{"formula": "tetragonal Al4Pd3ScLa2", "sg": "P-4m2", "xc": "r²SCAN", "average volume per atom [Å³ per atom]": 21.0}
{"formula": "IrPd2Sn4", "sg": "R-3m", "xc": "r²SCAN", "shortest Pd–Sn distance [angstrom]": 2.67, "shortest Ir–Sn distance [angstrom]": 2.72}